Simulation summary

With mBEEF, we obtain for NaAuI3 (C2/m) an effective mass of electrons of 0.37 m_e.
Calculations on Cu6Zn5Ge (P2/m) with vdW-DF3-opt1 yield a density of states within about 0.4 eV of the Fermi energy of 0.266 states/eV per atom.
With DFT (PBEsol), we obtain for orthorhombic Pd8Zn3P2 (Cmmm) (remark: without LO-TO splitting) a highest Γ-point phonon frequency of 352 cm-1.
With r2SCAN meta-GGA, we obtain for the tetragonal PtCu4(101) surface (I4/mmm) (10.8 Å thick) a density of states within about 0.2 eV of the Fermi energy of 0.353 states/eV per atom.
Calculations on tetragonal Zr4CoNi (I422) with HSE06 hybrid DFT yield a density of states within about 0.2 eV of the Fermi energy of 0.815 states/eV per atom.
Calculations on the (110) surface of Ag4Cu (Pmmm) (9.1 Å film) with HSE06 hybrid DFT yield an electron work function of 4.34 eV.
Calculations on monoclinic Ca2Zr3O8 (C2/m) with r2SCAN meta-GGA yield a heat of formation of -3.62 eV atom⁻¹.
With DFT-LDA, we obtain for the orthorhombic Cd2ZnSSe2(110) surface (Cmc2_1) (18.6 Å thick) a calculated E_g^dir of 0.647 eV.
Calculations on the rhombohedral Pd3AuSb8(0001) surface (R-3) (3.8 Å thick) with DFT-LDA yield a density of states within about 0.2 eV of the Fermi energy of 0.413 states/eV per atom.
Calculations on monoclinic Ca2AlBiO6 (P2_1/c) with HSE06 hybrid DFT (remark: doubtful: the result may have an error that comes from the set-up or the analysis) yield a calculated largest spacing between adjacent energy levels near the Fermi level of 3.472 eV.
Calculations on a neutral Ru vacancy in YMnRuC2 (I-4m2) (25-atom cell, from the pure elements) with GAM (remark: doubtful: it includes the strain energy of another functional's geometry) yield a defect formation enthalpy ΔH_f of 1.57 eV.
Calculations on O-site F (F_O) (site 3 of 3) in monoclinic Sc6O5 (C2/m) (1/15 substitution) with r2SCAN meta-GGA yield a density of states within about 0.4 eV of the Fermi energy of 0.480 states/eV per atom.
Calculations on monoclinic In3BNP3 (Cm) with vdW-DF2 yield a mean atomic volume of 20.7 Å³ per atom.
With HISS, we obtain for S-site P (P_S) in orthorhombic CuAlSSe (I2_12_12_1) (1/8 substitution) a calculated largest spacing between adjacent energy levels near the Fermi level of 1.941 eV, a calculated gap between the highest occupied and lowest unoccupied levels of 1.251 eV, a net spin magnetization integrated over the cell of 1 Bohr magnetons and a max. atomic spin moment m_s of 0.272 Bohr magnetons.
With LAK, we obtain for tetragonal copper(II) oxide (CuO) (P4_2/mmc) a density of states within about 0.4 eV of the Fermi energy of 0.575 states/eV per atom.
Calculations on tetragonal Sr2PdGa10 (I4/mmm) with DFT (PBEsol) yield a heat of formation of -0.47 eV atom⁻¹.
With HISS, we obtain for the (110) surface of Pt4Pd5Zn4 (I4/m) (20.5 Å film) (remark: doubtful: it includes the strain energy of another functional's geometry) a surface energy of 1.84 J m-2.
With r2SCAN meta-GGA, we obtain for the NiAs-type niobium(II) sulfide(11-20) surface (P6_3/mmc) (8.1 Å thick) a surface energy of 1.18 J m-2.
Calculations on In substituting for Fe in Fe3Ge (Pm-3m) (1 in 24) with r2SCAN meta-GGA yield a density of states within about 0.4 eV of the Fermi energy of 0.491 states/eV per atom, a near-E_F spin polarization of -18.75 %, a net spin magnetization integrated over the cell of 61.92 Bohr magnetons and a max. atomic spin moment m_s of 2.842 Bohr magnetons.
Calculations on Cd substituting for Fe in FeSO4F (C2/c) (1 in 4) with r2SCAN meta-GGA (remark: not the ground state) yield a net spin magnetization integrated over the cell of 14 Bohr magnetons and a max. atomic spin moment m_s of 4.057 Bohr magnetons.
With MS0, we obtain for cubic Cr23C6 (Fm-3m) a density of states within about 0.4 eV of the Fermi energy of 0.724 states/eV per atom.
Calculations on the tetragonal CaLaCo4P4(101) surface (P4/mmm) (10.6 Å thick) with vdW-DF-C09 (remark: doubtful: it includes the strain energy of another functional's geometry) yield a surface energy of 1.74 J m-2.
Calculations on a neutral Al vacancy (site 1 of 4) in Ga3Al4As7 (Cm) (28-atom cell) with SCAN+rVV10 (remark: doubtful: the moment doesn't fit the electron count, so bands are partly filled on this k-mesh) yield a net spin magnetization integrated over the cell of 1.148 Bohr magnetons and a max. atomic spin moment m_s of 0.181 Bohr magnetons.
Calculations on a film, in (100) orientation, of CuAsSe2 (slab thickness of about 8 Å, surface indexed in the ordered cell) with HSE06 hybrid DFT yield an ionization potential of 5.33 eV.
With r2SCAN meta-GGA, we obtain for a neutral He interstitial defect (He_i) in tetragonal VWIr2 (P4/mmm) (32-atom supercell) a maximum atomic displacement in the host lattice of 0.303 Å.
With mBEEF, we obtain for Mn-site Fe (Fe_Mn) in tetragonal Y2MnSe4 (I4_1/amd) (1/4 substitution) (remark: doubtful: it includes the strain energy of another functional's geometry) a substitution energy of 1.43 eV.
Calculations on the tetragonal Zr4AuGe(101) surface (P4/mcc) (6.3 Å thick) with DFT (PBEsol) yield a density of states within about 0.2 eV of the Fermi energy of 1.270 states/eV per atom.
Calculations on zinc-blende gallium(III) antimonide with DD-r²SCANH yield a calculated largest spacing between adjacent energy levels near the Fermi level of 0.697 eV and a calculated gap between the highest occupied and lowest unoccupied levels of 0.697 eV. Measurements on it find a band gap of 0.67 eV (direct).
With r²SCAN+D3(BJ), we obtain for a neutral Sc self-interstitial (Sc_i) in monoclinic Sc2BiSbTe6 (Cm) (30-atom supercell) a maximum atomic displacement in the host lattice of 0.169 Å.
Calculations on monoclinic ScTeSe4 (C2/m) with HSE06+D3(BJ) yield a density of states within about 0.2 eV of the Fermi energy of 0.370 states/eV per atom.
Calculations on a neutral Mg vacancy (V_Mg) in tetragonal MgIn2 (I4/mmm) (Mg-rich case, periodic cell with 27 atoms) with DFT-LDA (remark: doubtful: it includes the strain energy of another functional's geometry) yield a defect formation enthalpy ΔH_f of 0.56 eV.
With HISS, we obtain for D019 MoCo3 a density of states within about 0.4 eV of the Fermi energy of 0.468 states/eV per atom, a near-E_F spin polarization of 7.42 % and a max. atomic spin moment m_s of 1.941 Bohr magnetons.